DFT results

compound	space group	functional	density of states within about 0.2 eV of the Fermi level [states/eV per atom]
TaPt2	Cmcm	PBEsol	0.440